DFT results

K2LiScI2Br4 (I4/m), -0.75% biaxial strain in the (110) plane / r2SCAN / static ε<sub>r</sub>: 12.0
rhombohedral InScAl<sub>3</sub>N<sub>5</sub> (R3m, #160), uniaxial strain ε = -2.4% along [0001] / PBEsol / static ε<sub>r</sub>: 10.5
AgAlSnSe4 (I-4) / PBEsol (remark: doubtful) / static ε<sub>r</sub>: 11.6
NaAg2ScCl6 (R-3), +2% uniaxial strain along [1-100] / PBEsol / static ε<sub>r</sub>: 10.2
monoclinic NaHClBr (Cm, #8) / r2SCAN / static ε<sub>r</sub>: 7.0
trigonal InAl<sub>3</sub>P<sub>3</sub>As (P3m1, #156) / r2SCAN / static ε<sub>r</sub>: 10.3
tetragonal SrCa<sub>3</sub>S<sub>4</sub> (P4/mmm, #123), uniaxial strain ε = -0.75% along [110] / r2SCAN / static ε<sub>r</sub>: 11.3
monoclinic Na<sub>2</sub>CaSnSTe<sub>3</sub> (Cm, #8), (100) in-plane biaxial strain of +3% / r2SCAN / static ε<sub>r</sub>: 7.0